Simulation summary

The Ti<sub>C</sub> defect in zinc blende silicon carbide was studied in DFT-HSE06, where its nearest-neighbour distance d<sub>NN</sub> of Ti (neighbour: C), charge +3 equals 2.03 Å, its displacement of Ti from the lattice site in charge state +3 equals 1.47 Å, its nearest-neighbour distance d<sub>NN</sub> of Ti (neighbour: C), charge +2 equals 2.06 Å, its displacement of Ti from the lattice site in charge state +2 equals 1.43 Å, its nearest-neighbour distance d<sub>NN</sub> of Ti (neighbour: C), charge +1 equals 2.06 Å and its displacement of Ti from the lattice site in charge state +1 equals 1.42 Å.